DFT results

Ti7VSi8 [Pmmm] | HSE06 | energy of formation -0.54 eV per atom
PbAl2SnO6 [Amm2] | MACE-MPA-0 (machine-learned potential) | energy of formation -2.17 eV per atom
MgIn₂ [C2/c, monoclinic] | PBEsol | energy of formation -0.08 eV per atom
Hf₂Pt₂AlSb [I-42d, tetragonal] | PBEsol | energy of formation -1.01 eV per atom
TiNiSi2 [P4/nmm] | vdW-DF (remark: doubtful: it includes the strain energy of another functional's geometry) | energy of formation -0.40 eV per atom
Ba₂CaWO₆ [Fm-3m, cubic] | r2SCAN | energy of formation -3.07 eV per atom
Fe6BSi2 [P-62m] | PBEsol | energy of formation -0.41 eV per atom
Ba₄Mo₂SO₇ [C2/m, monoclinic] | r2SCAN | energy of formation -2.42 eV per atom
HfNbV₂C₄ [R3m, rhombohedral] | r²SCAN-L (remark: doubtful: it includes the strain energy of another functional's geometry) | energy of formation -0.66 eV per atom
Bi₂As₂Se₄TeS [P2/m, monoclinic] | rev-vdW-DF2 | energy of formation -0.20 eV per atom
Sc₄As₃Te [P6₃/mmc, hexagonal] | HSE06 | energy of formation -1.59 eV per atom
Hf₃Zr₃Al₂C₂ [Cm, monoclinic] | HSE06 (remark: doubtful: it includes the strain energy of another functional's geometry) | energy of formation -0.71 eV per atom
Tl₂MnSiSe₄ [I-42m, tetragonal] | r²SCAN+rVV10 (remark: not the ground state; doubtful: it includes the strain energy of another functional's geometry) | energy of formation -0.64 eV per atom
HfScZr₆Sb₄P₄ [Cm, monoclinic] | BEEF-vdW (remark: doubtful: it includes the strain energy of another functional's geometry) | energy of formation -1.09 eV per atom
TaWC [P-3m1, trigonal] | r²SCAN+SOC | energy of formation -0.36 eV per atom
Zn3HgS4 [P63mc] | MACE-MPA-0 (machine-learned potential) | energy of formation -0.63 eV per atom